HSE03 run on Ir2 Mg1 Y3(110) surface (P4/mmm, #123), 9.8 Å film finished: density of states within about 0.2 eV of the Fermi energy = 0.628 states/eV per atom
r²SCAN+rVV10+SOC run on Al1 La2 Si1(010) surface (Pmc21, #26), 18.2 Å film finished: density of states within about 0.2 eV of the Fermi energy = 0.989 states/eV per atom
GAM run on V2Pt (I4/mmm), (101) surface, 12.9 Å film finished: density of states within about 0.2 eV of the Fermi energy = 1.046 states/eV per atom
GGA-PBEsol run on TbNiAl2 (Cmcm), (001) surface, 6.8 Å film finished: density of states within about 0.2 eV of the Fermi energy = 2.393 states/eV per atom, spin polarization ratio near the Fermi energy = -63.00 %, max. atomic spin moment ms = 5.818 Bohr magnetons
HSE run on Mn1 Nb8 (I4/mmm, #139) finished: density of states within about 0.2 eV of the Fermi energy = 0.964 states/eV per atom
GGA-PBEsol run on Ru5 Sn1 Ti4(101) surface (P4/mmm, #123), 9.0 Å film finished: density of states within about 0.2 eV of the Fermi energy = 0.491 states/eV per atom
r²SCAN+D3(BJ)-ATM run on In1 Zr3(10-10) surface (P63/mmc, #194), 10.8 Å film finished: density of states within about 0.2 eV of the Fermi energy = 0.888 states/eV per atom
mBEEF run on Hf4VC5, (001) film, about 11 Å thick ({100} on the underlying cubic axes), with Ge for the outermost C finished: density of states within about 0.2 eV of the Fermi energy = 0.437 states/eV per atom
HSE run on Fe3 Ru1 Ta2(10-10) surface (P63/mmc, #194), 12.4 Å film finished: density of states within about 0.2 eV of the Fermi energy = 0.562 states/eV per atom, spin polarization ratio near the Fermi energy = 6.74 %, max. atomic spin moment ms = 3.428 Bohr magnetons
r²SCAN+SOC run on Cu1 In3 La3 Rh2(10-10) surface (P-62m, #189), 19.5 Å film finished: density of states within about 0.2 eV of the Fermi energy = 0.604 states/eV per atom
MS0 run on Nb2Ru, (001) film, about 10 Å thick, with V for the outermost Nb finished: density of states within about 0.2 eV of the Fermi energy = 0.723 states/eV per atom, spin polarization ratio near the Fermi energy = 47.43 %, max. atomic spin moment ms = 2.188 Bohr magnetons
r²SCAN+SOC run on In1 Rh3 (Pmmn, #59) finished: density of states within about 0.2 eV of the Fermi energy = 0.983 states/eV per atom
HSE run on Ge3 La1 Y1 (Cmcm, #63) finished: density of states within about 0.2 eV of the Fermi energy = 0.437 states/eV per atom
r²SCAN run on Mo1 Nb1 Ta1 W1(110) surface (F-43m, #216), 6.8 Å film finished: density of states within about 0.2 eV of the Fermi energy = 0.970 states/eV per atom
r²SCAN+D3(BJ)-ATM run on N5 Nb3 Ti2 (C2/m, #12) finished: density of states within about 0.2 eV of the Fermi energy = 0.417 states/eV per atom
HSE run on Au5 La4 Y1(110) surface (P4/mmm, #123), 5.2 Å film finished: density of states within about 0.2 eV of the Fermi energy = 0.891 states/eV per atom